First-principles data

r2SCAN run on Au3InBiSb [Amm2] finished: calculated band gap = 0.00 eV
LAK run on D019 WIr3 [P63/mmc], Ta substituting for W, 25% Ta finished: density of states within about 0.4 eV of the Fermi level = 0.479 states/eV per atom
TASK run on IrSiTe [P21/c] finished: electron effective mass = 1.20 m_e
r2SCAN run on HfTiGaC [P-3m1], Ge substituting for C (next to 6 Ti), 1 in 8 finished: lattice constant a = 3.239 Å, lattice constant c = 13.64 Å, mean distance from the doped site to its 6 nearest neighbours = 2.387 Å, change in volume per atom = 3.584 %
HISS run on Cu4In [C2/c], point defect Mg(In), 1 in 6 finished: density of states within about 0.4 eV of the Fermi level = 0.217 states/eV per atom
PBEsol run on Mg3Au [P31m], point defect Ni(Au), 1 in 18 finished: lattice constant a = 8.034 Å, lattice constant c = 8.443 Å, mean distance from the doped site to its 11 nearest neighbours = 2.853 Å, change in volume per atom = -0.504 %
r2SCAN run on GeAsSe, point defect Si(As) in a sheet, 1 in 12 (remark: doubtful) finished: net spin moment of the cell = 0.500 μB, largest spin moment on one atom = 0.039 μB
SCAN run on Mg2Pd3Sn2 [R3m], Ag substituting for Pd (site 2 of 3), 1 in 12 (remark: doubtful: it includes the strain energy of another functional's geometry) finished: substitution energy = 1.42 eV
HSE06 run on PtPdCu2 [Fm-3m], (110) surface, 10.5 Å film finished: calculated band gap = 0.00 eV
r2SCAN+D4 run on AcZn2PN4 [I-42m], neutral point defect V(P), 32-atom cell finished: net spin moment of the cell = 5 μB, largest spin moment on one atom = 0.809 μB
MEAM (force field) run on VPd [P4/mmm] finished: shear modulus (Hill average) = 61.97 GPa, Young's modulus (Hill average) = 170.0 GPa, elastic constant C11 = 266.7 GPa, elastic constant C12 = 167.3 GPa, elastic constant C13 = 213.7 GPa, elastic constant C33 = 290.5 GPa
HSE06 run on 4H-SiC, point defect Cl(C) (site 1 of 2), 1 in 16 (remark: doubtful: it includes the strain energy of another functional's geometry) finished: substitution energy = 5.34 eV